Calculated properties

DFT-HSE06 run on tetragonal BeGaAlSe₄ (No. 82), +1.6% biaxial strain in the (001) plane finished: mean atomic volume = 22.9 Å³ per atom
DFT-PBEsol run on Ca4N2BrI (R-3m) finished: mean atomic volume = 20.9 Å³ per atom
DFT-PBEsol run on Ca2H2O2ClBr (P3m1) finished: calculated E_gap = 4.46 eV
SevenNet-l3i5 (machine-learned potential) run on MgRh2PtB (P4/mmm) finished: mean atomic volume = 14.2 Å³ per atom
RPA@r²SCAN run on trigonal Sc₂H₂IBr₃ (No. 156) finished: formation enthalpy = -1.47 eV atom⁻¹
optB88-vdW run on K2NiF4-type Ba₂SnO₄, +0.8% biaxial strain in the (001) plane finished: elastic strain energy = 1.191 meV atom⁻¹, mean in-plane stress (negative in compression) = 1.361 GPa
DFT-PBEsol run on tetragonal Zr₂Co (No. 139), on the lattice of Ti2Co (remark: without LO-TO splitting) finished: highest Γ-point phonon frequency = 296 1/cm
rev-vdW-DF2 run on 2H-NbS₂ (No. 194), +2.4% biaxial strain in the (0001) plane finished: density of states within about 0.2 eV of the Fermi energy = 1.007 states/eV per atom, elastic strain energy = 16.14 meV atom⁻¹, mean in-plane stress (negative in compression) = 5.302 GPa
DFT-r2SCAN run on trigonal TiNb₂Au₉ (No. 164) finished: calculated E_gap = 0.00 eV
DFT-HSE06 run on rhombohedral Cu₃VO₃Te (No. 160) finished: calculated E_gap = 2.64 eV
DFT-PBEsol run on InGaV2O8 (C2/m) finished: speed of sound (shear waves, polycrystal) = 3.279 km/s, θD^el = 467.9 K
vdW-DF3-opt1 run on monoclinic CaMg₃Se₄ (No. 8), -3.6% uniaxial strain along [010] finished: elastic strain energy = 4.224 meV atom⁻¹, σ (uniaxial, tension positive) = -1.361 GPa